Crystal; Symmetry; System; Theory; Remark; Result
(100) Zr5Cu2Al surface; I4/mmm, #139; 4.3 Å slab; hybrid DFT (HSE06); doubtful: it includes the strain energy of another functional's geometry; surface energy 1.53 J/m²
Zr5CoPb3; P63/mcm; Cu substituting for Co, 1 in 4; OFR2; -; density of states within about 0.4 eV of the Fermi level 0.873 states/eV per atom
Ru2Al3; I4/mmm, #139; In atom occupying a Ru lattice site (In_Ru), 1 in every 10 substituted; DFT (r2SCAN); -; "lattice constant a 3.104 Å; lattice constant c 14.46 Å; mean distance from the doped site to its 14 nearest neighbours 2.882 Å; change in volume per atom 3.027 %"
MoAl5; P6322, #182; Cd atom occupying a Mo lattice site (Cd_Mo), 1 in every 6 substituted; DFT (r2SCAN); -; "lattice constant a 4.888 Å; lattice constant c 8.965 Å; mean distance from the doped site to its 12 nearest neighbours 2.868 Å; change in volume per atom 2.144 %"
WMo3S4Te4; P-6m2; Se substituting for S (next to 3 Mo), 1 in 16; DFT (r2SCAN); doubtful: it includes the strain energy of another functional's geometry; substitution energy 0.21 eV
CoCr2Te4; C2/m; (001) surface, 11.6 Å film; HSE12; -; computed band gap 0.00 eV
NiTeO2; P1, #1; -; TASK; -; "computed widest gap near the Fermi level 0.469 eV; computed gap between filled and empty levels 0.469 eV"
CoAsO4; C2/m, #12; sheet, 1L; PET-OMAD-S+D3(BJ) (machine-learned potential); -; cleavage energy 0.43 J/m²